* gaseous MoF5(NiPr2), name: (diisopropylamido)pentafluoromolybdenum: ωB97X-D3(BJ) maximum F–Mo–N valence angle 174 degrees